Simulation summary

At the DFT-HSE06 level, Cu6Tl2SeS3 (Cm) shows a hole eff. mass (directional harmonic avg.) of 0.588 m_e and a mixing enthalpy with respect to C2/m TlCu3Se2 and C2/m TlCu3S2 of 4.443 meV atom⁻¹.
According to PET-OMat-S (machine-learned potential), Ga2In2NAs3 (P3m1) (remark: without LO-TO splitting) has a highest optical phonon frequency at Γ of 481 1/cm.
According to DFT-HSE06, HfMnBr6 (R-3) (remark: without LO-TO splitting) has a highest optical phonon frequency at Γ of 210 1/cm.
At the DFT-PBEsol level, WPtAgAl (F-43m) (remark: without LO-TO splitting) shows a highest optical phonon frequency at Γ of 261 1/cm.
According to DFT-PBEsol, Fe3CrV4 (C2) has a ΔE_f of -0.13 eV/atom.
According to optB88-vdW, Ga5N2P2Sb (R3m) has a volume per atom of 19.0 Å^3/atom.
At the DFT-PBEsol level, Ga5P4As (R3m) shows a hole eff. mass (directional harmonic avg.) of 0.197 m_e, a G_VRH of 50.96 GPa, a Hill Young's modulus E_H of 126.5 GPa, a C11 of 158.2 GPa and a C12 of 48.09 GPa.
According to SOGGA11, GaIn2N3 (Pm) has a computed energy gap of 0.17 eV.
At the DFT (LDA) level, InZr3 (Pm-3n) shows a ΔE_f of -0.32 eV/atom.
At the OFR2 level, Al3Ni5 (Cmmm) (ε_biax = +3% in the (010) plane) shows a DOS within ~0.2 eV of E_F of 0.456 states/eV per atom, a strain energy of 13.29 meV atom⁻¹ and an average in-plane normal stress (+ tensile, − compressive) of 6.023 GPa.
At the DFT-HSE06 level, In4PBi2Sb (P-4m2) shows a min. optical phonon freq. at Γ (imag. as negative) of 29.62 1/cm.
At the DFT-r2SCAN level, Pt4SrO8 (R-3m) (cell parameters taken from SrNi4O8) shows a mean nearest-neighbour distance of 2.029 Å and a ⟨d_NN⟩ (Pt site, 6-fold coordination) of 2.046 Å.
At the mBEEF level, A15 CoV3 (remark: doubtful: the average over energy may be far from the value at the Fermi level itself, and can even change the other way) shows a DOS within ~0.2 eV of E_F of 0.682 states/eV per atom.
At the DFT-r2SCAN level, AlIn3N3Sb (R3m) shows a min. optical phonon freq. at Γ (imag. as negative) of 24.72 1/cm.
At the MS2 level, NbSnSeTe3 (P3m1) (remark: doubtful: it includes the strain energy of another functional's geometry) shows a ΔE_f of -0.29 eV/atom.
At the DFT-r2SCAN level, Au3AgBr3I (Cm) shows an electron effective mass m* of 0.65 m_e.